Calculated properties

vdW-DF3-opt1 gives Co₄CuSe₈ in No. 216 (under uniaxial strain of -1.2% in the [001] direction) a volume of 18.0 Å³/atom.
LDA gives Ru₅Co₂ in No. 12 (parallel spin configuration) a volume of 12.4 Å³/atom.
r²SCAN predicts that InGa3Al2As2Sb4 in P1 (-1% uniaxial strain along [010]) has a volume of 27.7 Å³/atom.
GGA-PBEsol gives Mg2TaN3 in Cmce a volume of 12.5 Å³/atom.